Calculated properties

The reaction O-H* + HfCp(NMe2)3 → O-Hf(C5H5)(NMe2)2* + HNMe2 (HfCp(NMe2)3 = (cyclopentadienyl)tris(dimethylamido)hafnium) at a full inhibitor layer of benzotriazole (bound by benzotriazole + OH* → C6H4N3* + H2O; 4.2 per nm²) on amorphous HfO2 with 6.7 OH per nm² (1.19 nm² cell, gas at 10 Pa) was studied in transition-state theory on r2SCAN+rVV10 (remark: not checked against measurements; a surface atom is drawn up, over an unknown barrier; from a constrained structure, not a true saddle; one patch of a glass that a learned potential made; the final products' energy is unknown; with estimated vibrations), where its log10 of the site-normalised net rate (s⁻¹) at 150 °C, parallel reactions not considered equals -49.9, its log10 of the site-normalised net rate (s⁻¹) at 250 °C, parallel reactions not considered equals -41.8 and its log10 of the site-normalised net rate (s⁻¹) at 350 °C, parallel reactions not considered equals -36.2.